Computed values

| crystal | space group | case | theory | IP [eV] |
|---|---|---|---|---|
| Bi8TiF6 | C2/m | (20-1) surface | r²SCAN | 4.7 |